DFT results

Cs1 Li3 Nb3 S12 Ta1 (space group R-3, No. 148) | DFT-PBEsol | formation energy: -0.98 eV/atom
Ir3 Se2 Te4 (space group C2/m, No. 12) | DFT-r2SCAN | formation energy: -0.39 eV/atom
Cl2 K1 Tl1 (space group Fm-3m, No. 225) | DFT-HSE06 | formation energy: -1.50 eV/atom
Sc4Hf5ZrCo4 (space group P1) | DFT-r2SCAN | formation energy: -0.17 eV/atom